Calculated properties

When Sn2H2Cl4 (P21/c) (at 0.5 GPa) is calculated with LDA (remark: doubtful), the conduction-band effective mass is 1.40 m0.
When Hf3Ba4O10 (No. 139) (-3% uniaxial strain parallel to [001]) is calculated with r2SCAN, the conduction-band effective mass is 0.51 m0.
When beta-TiAl2O5 (+1% uniaxial strain parallel to [001]) is calculated with vdW-DF2, the conduction-band effective mass is 2.44 m0.
We ran PBEsol on Sc2Se3 (No. 70) (-1.5% uniaxial strain parallel to [001]) (remark: doubtful: the gap is so narrow that the bands may be inverted) and found that its conduction-band effective mass is 0.35 m0.
When Mg7S2Te5 (No. 160) is calculated with PBEsol, the conduction-band effective mass is 0.24 m0.
When monoclinic NbAlO4 (No. 12) (+0.75% uniaxial strain parallel to [010]) is calculated with PBEsol (remark: doubtful), the conduction-band effective mass is 1.28 m0.
We ran PBEsol on K3SeO4F (No. 140) (+1.5% [100]/[001] shear strain) and found that its conduction-band effective mass is 0.66 m0.
When Cd4BeMgSe6 (No. 156) is calculated with r2SCAN, the conduction-band effective mass is 0.14 m0.